Calculated properties

orthorhombic ZnGaCrO4 in Imma, at 600 K | r2SCAN+U | phonon thermal conductivity in the a direction inside one 100 nm grain: 6.8 W m⁻¹ K⁻¹ | phonon thermal conductivity in the b direction inside one 100 nm grain: 6.9 W m⁻¹ K⁻¹ | κ_L along c in a single 100 nm grain: 6.5 W m⁻¹ K⁻¹
monoclinic BaTeSe in Cc, at 300 K | r2SCAN+rVV10 | phonon thermal conductivity in the a direction inside one 100 nm grain: 0.55 W m⁻¹ K⁻¹ | phonon thermal conductivity in the b direction inside one 100 nm grain: 0.58 W m⁻¹ K⁻¹ | κ_L along c in a single 100 nm grain: 0.65 W m⁻¹ K⁻¹
orthorhombic RhPTe in Pbca, at 300 K | r2SCAN | phonon thermal conductivity in the a direction inside one 100 nm grain: 9.5 W m⁻¹ K⁻¹ | phonon thermal conductivity in the b direction inside one 100 nm grain: 10 W m⁻¹ K⁻¹ | κ_L along c in a single 100 nm grain: 7.6 W m⁻¹ K⁻¹
hexagonal Dy3CuSnSe7 in P63, at 600 K | r2SCAN | phonon thermal conductivity in the a direction inside one 100 nm grain: 0.39 W m⁻¹ K⁻¹ | phonon thermal conductivity in the b direction inside one 100 nm grain: 0.39 W m⁻¹ K⁻¹ | κ_L along c in a single 100 nm grain: 0.42 W m⁻¹ K⁻¹
orthorhombic BaSrAuN in Cmcm, at 300 K | r2SCAN+rVV10 | phonon thermal conductivity in the a direction inside one 100 nm grain: 1.5 W m⁻¹ K⁻¹ | phonon thermal conductivity in the b direction inside one 100 nm grain: 0.32 W m⁻¹ K⁻¹ | κ_L along c in a single 100 nm grain: 0.92 W m⁻¹ K⁻¹
monoclinic La3AlCrS7 in P21, at 600 K | r2SCAN | phonon thermal conductivity in the a direction inside one 100 nm grain: 0.54 W m⁻¹ K⁻¹ | phonon thermal conductivity in the b direction inside one 100 nm grain: 0.69 W m⁻¹ K⁻¹ | κ_L along c in a single 100 nm grain: 0.56 W m⁻¹ K⁻¹
weberite-type Ag2NiCrF7, at 300 K | r2SCAN+U | phonon thermal conductivity in the a direction inside one 100 nm grain: 1.2 W m⁻¹ K⁻¹ | phonon thermal conductivity in the b direction inside one 100 nm grain: 1.3 W m⁻¹ K⁻¹ | κ_L along c in a single 100 nm grain: 1.1 W m⁻¹ K⁻¹
monoclinic HfTiS6 in Pm, at 300 K | r2SCAN+rVV10 | phonon thermal conductivity in the a direction inside one 100 nm grain: 5.1 W m⁻¹ K⁻¹ | phonon thermal conductivity in the b direction inside one 100 nm grain: 9.2 W m⁻¹ K⁻¹ | κ_L along c in a single 100 nm grain: 0.67 W m⁻¹ K⁻¹